HSE06 on r²SCAN+rVV10 geometries gives 1L-NbOBr₂ in the NbOI₂-type phase (polar mode amplitude set to zero at the polar-phase cell parameters, biaxial strain +2%) (remark: not checked against measurements) an energy relative to the polar phase of 225.94 meV per 8-atom cell.

LDA gives 1L-NbOCl₂ in the NbOI₂-type phase (at +2% biaxial strain, in a form with the cell's two metals shifted opposite ways, on the polar form's lattice) (remark: not checked against measurements) an energy relative to the polar phase of 8.76 meV per 8-atom cell.

r²SCAN+rVV10 gives a single layer of NbOI₂-type NbOI₂ (in a form with the cell's two metals shifted opposite ways, on the polar form's lattice) (remark: not checked against measurements) an energy relative to the polar phase of 3.42 meV per 8-atom cell.